First-principles data

The (110) surface of Ta2CN (space group Cmc21) (8.2 Å film) was studied in DFT-r2SCAN, where its mean density of states in a window of roughly ±0.2 eV centred on E_F equals 0.351 states/eV per atom.
an YHf2Zr3N6(100) slab (space group No. 12) (13.7 Å slab) was studied in DFT-r2SCAN, where its mean density of states in a window of roughly ±0.2 eV centred on E_F equals 0.266 states/eV per atom.
Within DFT-r2SCAN, an indium substitutional on scandium (In(Sc)) (site 3 of 3) in Sc5Ti3N8 (space group No. 166) (substitution level 1/10) is found to have a mean density of states in a window of roughly ±0.4 eV centred on E_F of 0.273 states/eV per atom.
A selenium substitutional on sulfur (Se(S)) (site 2 of 4) in Mg3Zn3S4Te2 (space group No. 156) (substitution level 1/12) was studied in SOGGA (remark: doubtful), where its ΔE_sub equals 0.13 eV.
a ScInAlN3(010) slab (space group No. 15) (14.0 Å slab) was studied in TM, where its calculated VBM–CBM gap equals 0.00 eV.
Within DFT-PBEsol, a neutral vacancy on the silicon sublattice (V(Si)) (site 3 of 3) in Ca2Ni3AlSi4 (space group No. 115) (30-atom supercell, referenced to the pure elements) is found to have a formation energy E_f of 2.00 eV.
Within DFT (LDA), CaSnZnCdO4 (space group No. 6) is found to have a heat of formation of -1.90 eV atom⁻¹.
Ge substituting for Ta in 2H-TaSe2 (space group P63/mmc) (1 in 8) was studied in DFT (LDA) (remark: doubtful: the cells may differ in a second way, such as a distortion that only some of them made, so their differences needn't come from the stated change), where its mean density of states in a window of roughly ±0.4 eV centred on E_F equals 0.648 states/eV per atom.
a PtPd4Cu4(100) slab (space group No. 139) (8.0 Å slab) was studied in DFT-HSE06, where its mean density of states in a window of roughly ±0.2 eV centred on E_F equals 0.507 states/eV per atom.
A rhodium substitutional on magnesium (Rh(Mg)) in antifluorite magnesium methanide (x_Rh = 3.85%) was studied in PBEsol+DMFT (remark: doubtful: the cell's symmetry or starting geometry may have kept it from a lower structure), where its max. long-lived d moment (PM state) equals 0.483 Bohr magnetons and its maximum equal-time d-shell moment equals 1.133 Bohr magnetons.
Within HLE17, AlB2PAs2 (space group No. 44) is found to have a m_h* (harmonic average over directions) of 0.286 m₀.
Within SevenNet-l3i5+D3(BJ) (machine-learned potential), a K dopant on a Rb site in α-RbN3 (1 in 8) is found to have a ΔE_sub of -0.01 eV.
a RbNa4I5(010) slab (space group No. 12) (6.9 Å slab) was studied in DFT-PBEsol, where its specific surface energy equals 0.21 J m-2.
Cs2GaH4F (space group No. 123) was studied in DFT-HSE06, where its cell volume per atom equals 20.7 A^3/atom.
a bcc elemental chromium(311) slab (4.7 Å slab) was studied in MS1 (remark: doubtful), where its magnetization M equals 0.39 Bohr magnetons per atom.
Within HISS, CoNiSn4 (space group No. 166) is found to have a mean density of states in a window of roughly ±0.2 eV centred on E_F of 0.235 states/eV per atom.
Within DFT-HSE06, an antimony substitutional on germanium (Sb(Ge)) in GeSi7 (space group No. 12) (substitution level 1/6) (remark: doubtful: the cell isn't fully relaxed) is found to have a calculated largest energy gap near the Fermi level of 0.933 eV and a calculated highest occupied to lowest unoccupied eigenvalue gap of 0.000 eV.
In2Al8N8SbAs (space group No. 81) was studied in PET-MAD-S 1.6 (machine-learned potential), where its cell volume per atom equals 13.7 A^3/atom.
Within DFT-PBEsol, a ZnGaNO(010) slab (space group No. 26) (16.7 Å slab) is found to have an ionization potential of 5.91 eV.
Within rev-vdW-DF2, a neutral carbon interstitial (C(i)) in Y8SbTe4Se3 (space group No. 166) (supercell size: 32 atoms) is found to have a mean density of states in a window of roughly ±0.4 eV centred on E_F of 0.378 states/eV per atom.
Within DFT-r2SCAN, Sb substituting for Cd (site 2 of 2) in MgCd2Hg2Te5 (space group Cm) (1 in 6) is found to have a unit-cell edge length a of 8.085 Å, a cell parameter along the b axis of 4.650 Å, a lattice parameter c of 19.27 Å, a ⟨d⟩ from the doped site to its 4 NNs of 3.068 Å and a relative change in volume per atom of 1.879 %.
Within SOGGA, TiNbMoCo (space group No. 216) is found to have a mean density of states in a window of roughly ±0.4 eV centred on E_F of 0.728 states/eV per atom.
In7GaAs5Sb3 (space group No. 6) was studied in SOGGA, where its calculated highest occupied to lowest unoccupied eigenvalue gap equals 0.000 eV.
Within DFT-HSE06, the (110) surface of Hf5RuRh4 (space group P4/mmm) (4.6 Å film) is found to have a calculated VBM–CBM gap of 0.00 eV.
The (010) surface of Mg4La2IrRh (space group Amm2) (4.1 Å film) was studied in r²SCAN+SOC (remark: doubtful: it includes the strain energy of another functional's geometry), where its specific surface energy equals 0.77 J m-2.
Within DFT-PBEsol, a cadmium substitutional on indium (Cd(In)) (next to 2 Sb and 2 Te) in AgIn3Sb2Te2 (space group No. 115) (substitution level 1/12) is found to have a ΔE_sub of 0.26 eV.
a Pb3CdS4(100) slab (space group No. 44) (8.1 Å slab) was studied in SG4, where its ionization potential equals 4.74 eV.
Within DFT-r2SCAN, a VSnS4(110) slab (space group No. 74) (7.4 Å slab) (remark: doubtful) is found to have a magnetization M of 0.11 Bohr magnetons per atom.
Within DFT-r2SCAN, a zinc substitutional on platinum (Zn(Pt)) in Cu3Au-type Pt3Sn (substitution level 1/24) (remark: doubtful) is found to have a ΔE_sub of -0.03 eV.
Te substituting for Sb in CsSnSb (space group P63mc) (1 in 8) was studied in DFT-HSE06, where its calculated highest occupied to lowest unoccupied eigenvalue gap equals 0.000 eV.
A neutral N vacancy (site 1 of 2) in In3NPAs (space group Cm) (36-atom cell) was studied in DFT-HSE06, where its calculated largest energy gap near the Fermi level equals 0.596 eV and its calculated highest occupied to lowest unoccupied eigenvalue gap equals 0.000 eV.
Within r²SCAN+SOC, Y2Pd4CuGa3 (space group No. 115) is found to have a mean density of states in a window of roughly ±0.4 eV centred on E_F of 0.508 states/eV per atom.